When the reaction O-H* + O-HfBr3* → (O)2HfBr2* + HBr (later ligand exchange; following O-H* + HfBr4 → O-HfBr3* + HBr; the grafted Hf is bonded to one O and one OH of the surface) on non-crystalline SiO2 with 4.1 surface OH per nm² (slab model with a 1.45 nm² lateral cell) is calculated with transition-state theory on r2SCAN+rVV10 (remark: this method missed its lab check on barriers; one patch of a glass that a learned potential made; the products lie above the transition state), the log10 of the rate constant of crossing the barrier in s⁻¹ (100 °C) is 6.1, the log10 of the rate constant of crossing the barrier in s⁻¹ (200 °C) is 7.6, the log10 of the rate constant of crossing the barrier in s⁻¹ (300 °C) is 8.5 and the log10 of the rate constant of crossing the barrier in s⁻¹ (400 °C) is 9.2. When the reaction SiH3* → SiH* + H2(g) (elimination from an adsorbed fragment; the group's H leaves with one of its own H atoms) at the two atoms of one dimer (Si-SiH3 and Si-H) on otherwise H-covered Si(001) with a (2×1) reconstruction (slab model with a 2.36 nm² lateral cell) is calculated with transition-state theory on ωB97M-V//r2SCAN+rVV10 with a CCSD(T) cluster correction (remark: not checked against measurements), the log10 of the rate constant of crossing the barrier in s⁻¹ (400 °C) is -3.0, the log10 of the rate constant of crossing the barrier in s⁻¹ (600 °C) is 0.7, the log10 of the rate constant of crossing the barrier in s⁻¹ (800 °C) is 3.1 and the log10 of the rate constant of crossing the barrier in s⁻¹ (1000 °C) is 4.7. When the etch step (*Ge)(*GeH)(*Si)Si(OH) + H2O(g) + H2O(g) → (*GeH)(*Si)Si(OH)2 + *GeH + H2O(g) (H2O breaking the Si-Ge back bond, with a second H2O as the proton's relay) on Si0.5Ge0.5(100)-(2×1), with one H on each dimer atom (at the Si that starts bonded to O at 1.66, Si at 2.36, Ge at 2.40 and Ge at 2.47 Å, whose 2.40 Å bond breaks, 1.22 nm² cell) is calculated with transition-state theory on r2SCAN+rVV10 (remark: this method missed its lab check on barriers; one random arrangement of the alloy), the log10 of the rate constant of crossing the barrier in s⁻¹ (from the adsorbed state, 25 °C) is -12.3, the log10 of the rate constant of crossing the barrier in s⁻¹ (from the adsorbed state, 250 °C) is -2.5 and the log10 of the rate constant of crossing the barrier in s⁻¹ (from the adsorbed state, 600 °C) is 2.7.